Compound	Case	Theory	Remark	Result
pristine W(110)	reaction C2H5O* + H2 → EtOH + H* at a full inhibitor layer of ethanol (bound by EtOH → C2H5O* + ½ H2; 6.7 per nm²), 1.48 nm² surface unit cell	r²SCAN+rVV10	this method missed its lab check on layers' densities and losses; a barrierless path may exist; the saddle may be that of another motion	transition-state energy (relative to the separated reactants) 0.42 eV; largest barrier from a minimum on the path itself 1.71 eV
bare Ru(0001)	reaction [C2H3O2]* + Hf(OtBu)4 → OtBu* + [C2H3O2]Hf(OtBu)3* (Hf(OtBu)4 = tetrakis(tert-butoxo)hafnium) at a full inhibitor layer of acetic acid (bound by AcOH → C2H3O2* + ½ H2; 7.6 per nm²), 1.57 nm² cell	r²SCAN+rVV10	not checked against measurements; a surface atom is drawn up, over an unknown barrier; from a constrained structure, not a true saddle	transition-state energy (relative to the separated reactants) 6.22 eV; activation barrier (from the adsorbed state) 6.97 eV
amorphous SiO2 with 4.1 OH per nm²	reaction [C4H12NSi]* + Mo(cht)(CO)3 → [C4H12NSi]Mo(cht)(CO)2* + CO (Mo(cht)(CO)3 = tricarbonyl(cycloheptatriene)molybdenum) at a full inhibitor layer of bis(dimethylamino)dimethylsilane (bound by SiMe2(NMe2)2 + H* → SiC4H12N* + C2H7N; 2.1 per nm²), 1.45 nm² cell	HSE06-D3(BJ)//r²SCAN+rVV10	not checked against measurements; from a constrained structure, not a true saddle; one patch of a glass that a learned potential made; the reference layer relaxed to a lower form; the slab has a lower form	transition-state energy (relative to the separated reactants) 0.74 eV; activation barrier (from the adsorbed state) 1.62 eV
a-Si$_3$N$_4$ with an areal density of 4.3 per nm² for NH$_2$ and 4.3 per nm² for NH	reaction [C3H4F3S]* + MoCl5 → Cl* + [C3H4F3S]MoCl4 at a full inhibitor layer of CF3C2H4SH (bound by CF3C2H4SH + NH2* → C3H4SF3* + NH3; 3.4 per nm²), 1.16 nm² surface unit cell	rev-vdW-DF2//r²SCAN+rVV10	not checked against measurements; an unconfirmed saddle; its edge-sharing tetrahedra may be unusually reactive; one patch of a glass that a learned potential made; the slab has a lower form	transition-state energy (relative to the separated reactants) 0.81 eV; activation barrier (from the adsorbed state) 1.33 eV
amorphous Al$_2$O$_3$ with 7.2 OH per 100 Å² of surface	reaction O-H* + MoCl5 → O-MoCl4* + HCl at a full inhibitor layer of methanesulfonic acid (bound by MeSO3H + OH* → CH3SO3* + H2O; 3.6 per nm²), 1.11 nm² surface unit cell	HSE06-D3(BJ)//r²SCAN+rVV10	not checked against measurements; a surface atom is drawn up, over an unknown barrier; an unconfirmed saddle; one patch of a glass that a learned potential made; other bonds change too; the slab has a lower form	transition-state energy (relative to the separated reactants) 0.82 eV; activation barrier (from the adsorbed state) 2.05 eV; shift of the transition-state energy by the inhibitor (inhibited less uninhibited surface, each at its best site) 2.27 eV
amorphous HfO$_2$ with 6.7 OH per 100 Å² of surface	reaction O-H* + HfCp(NMe2)3 → O-Hf(C5H5)(NMe2)2* + HNMe2 (HfCp(NMe2)3 = (cyclopentadienyl)tris(dimethylamido)hafnium) at a full inhibitor layer of butyl(dimethylamino)dimethylsilane (bound by SiMe2(nBu)(NMe2) + H* → SiC6H15* + C2H7N; 2.5 per nm²), less one molecule per cell,, 1.19 nm² surface unit cell	HSE06-D3(BJ)//r²SCAN+rVV10	not checked against measurements; one patch of a glass that a learned potential made	transition-state energy (relative to the separated reactants) 0.00 eV; activation barrier (from the adsorbed state) 1.03 eV; shift of the transition-state energy by the inhibitor (inhibited less uninhibited surface, each at its best site) 1.75 eV; reaction energy (from the separated reactants to the adsorbed products) -0.79 eV; reaction energy (from the separated reactants to the separated products) -1.00 eV